Calculated properties

compound & symmetry & case & functional & remark & result \\
\hline
(101) surface of α-cristobalite SiO$_2$ with 4.9 Q³ silanols per nm² & - & reaction O-WF5* + MeOH → O-WF4(OMe)* + HF (co-reactant's ligand exchange; following O-H* + WF6 → O-WF5* + HF; the grafted W is bonded to one O of the surface), lateral cell size 1.63 nm² & transition-state theory on r2SCAN+rVV10 & this method missed its lab check on barriers & log10 of the pseudo-first-order rate constant (s⁻¹) for reaction of a free site with the gas at 1 Torr and 100 °C 0.2; log10 of the pseudo-first-order rate constant (s⁻¹) for reaction of a free site with the gas at 1 Torr and 200 °C 0.0; log10 of the pseudo-first-order rate constant (s⁻¹) for reaction of a free site with the gas at 1 Torr and 300 °C -0.1; log10 of the pseudo-first-order rate constant (s⁻¹) for reaction of a free site with the gas at 1 Torr and 400 °C -0.1; lg(k/s⁻¹) for passage over the barrier from the adsorbed state at 100 °C 0.5; lg(k/s⁻¹) for passage over the barrier from the adsorbed state at 200 °C 2.5 \\
*CH$_3$NCH$_2$ → *CH$_3$NCH + *H on NiAl(100) (Al-terminated) & - & - & r2SCAN+rVV10//rev-vdW-DF2 & not checked against measurements & ΔE of reaction with adsorbates at infinite separation -0.28 eV \\
a single Sb adatom on Ir(100) & - & - & DFT-PBEsol & not checked against measurements & energy change on adsorbing an isolated atom on the surface (negative if bound) -6.042 eV \\
rearranged form of bare monoclinic ZrO2(001) & - & A = 1.07 nm² per surface cell & r2SCAN+rVV10 & - & E$_{HOMO}$ of the slab's top half (vs. vacuum level) -8.02 eV; LUMO level of the upper half of the slab relative to vacuum -3.51 eV \\
polar orthorhombic (Pca21) Hf0.5Zr0.5O2 with Ti on 12.5% of the cation sites & - & (001) film at 0% biaxial strain, one quasi-random Hf14Zr14Ti4O64 cell, uniform polarization reversal with the polar and spacer layers swapping roles & DFT-r2SCAN & not checked against measurements & polarization reversal barrier 41.5 meV per formula unit; energy of the switched state referenced to the as-built state, dopants staying on the same sites -0.8 meV per formula unit; ferroelectric polarization P$_s$ along c, half of the total reversal 2P_s 46.3 μC/cm2 \\
cubic zirconium nitride & - & Sn at the Zr position complexed with a vacant Zr site, at the global minimum of its migration energy profile & DFT-r2SCAN & a rival form or path lies close; not checked against measurements & lowest principal elastic dipole moment (positive sign: defect expands the lattice) -2.2 eV; intermediate eigenvalue of the elastic dipole tensor (positive for lattice expansion) -2.1 eV; maximum eigenvalue of the elastic dipole tensor P$_{ij}$ (positive = expansive) -2.1 eV \\
gallium nitride (GaN) & - & B at the Ga position complexed with Cd at the Ga position, charge 0, spin 1/2, about C1 symmetry, nucleus: Ga with 4 N at 1.93 to 2.00 Å, 4.39 Å from the atom with the most spin & PBEsol on HSE06 geometries & the isotropic part lacks core polarization & isotropic hf interaction constant a of ⁶⁹Ga 6.87 MHz; ⁶⁹Ga anisotropic hyperfine parameter b (A∥ = a + 2b) 5.29 MHz \\
a-In-Zn-O (cation ratio In:Zn = 1:3) & - & O atom (bonded to 2 In and 2 Zn; 3.50 Å from the defect) at an O vacancy (charge 0; the missing O was bonded to 3 In and 1 Zn; nearest metals In at 1.8 Å, In at 2.0 Å, Zn at 2.5 Å, In at 2.7 Å and In at 3.5 Å) & HSE06 on r2SCAN geometries & such values missed their lab check; a learned potential made the glass; it may ionize in a larger cell & ¹⁷O QCC (C_Q) -1.56 MHz \\
AlH(CH$_3$) adsorbed on η2-CuAl(001) terminated by Al and Cu (axes b < c < a) & - & - & rev-vdW-DF2 & - & closest Al(ads)–Cu(surf) contact 2.62 Å; shortest bond between an Al atom of the adsorbate and an Al atom of the surface 2.67 Å; closest H(ads)–Al(surf) contact 1.72 Å; Al–C bond distance in the adsorbate 1.98 Å; C–H bond distance in the adsorbate 1.10 Å; Al–H bond distance in the adsorbate 1.75 Å \\
rutile tin dioxide & P4$_2$/mnm & In at the Sn position, charge 0, spin 1/2, about Cs symmetry, nucleus: In with 6 O at 2.09 to 2.29 Å, part of the defect, 2.29 Å from the atom with the most spin & r2SCAN on HSE06 geometries & - & ¹¹⁵In nuclear quadrupole coupling constant 139 MHz; integrated spin magnetization in the atom's Voronoi volume -0.005 electrons \\
Ti-site co-substituted BaTiO$_3$ perovskite (1 In + 1 Nb, 8-f.u. cell) & - & lowest-energy configuration found, zero stress, space group Cm, pseudocubic axes with a ≤ b ≤ c & r2SCAN+rVV10 & this method missed its lab check; the cell is polar, so this may be a frozen ferroelectric's response & soft-mode frequency along the a axis 116 1/cm; soft TO mode frequency for E ∥ b 116 1/cm; wavenumber of the soft transverse optical phonon polarised along c 170 1/cm; proportion of the ionic dielectric response along a arising from the soft phonon 0.12; soft-mode dielectric strength normalised to the sum over all polar phonons (E ∥ b) 0.12; fraction of the c-axis ionic permittivity due to the soft mode 0.24 \\
4H-silicon carbide & P6$_3$mc & vacant Si site complexed with the O interstitial, Si_h site, net magnetic moment 0 μB when the charge is 0 and 1 μB when it is -1 & DD-r2SCAN & the same atoms are lower as another defect; the spin is unsure; may be a broken-symmetry spin state; other motions may carry the capture; such barriers missed their lab check, and real ones can be far lower & Marcus barrier for electron capture in charge state 0 0.31 eV \\